First-principles data

We ran DFT (r2SCAN) on SrPd5Ge2 in Immm (at 3 GPa) and found that its density of states within about 0.2 eV of the Fermi level is 0.392 states/eV per atom.
When CuBiO₂ in P2₁/m, No. 11 (-0.75% equibiaxial strain in (001)) is calculated with WC, the computed smallest direct gap is 1.123 eV.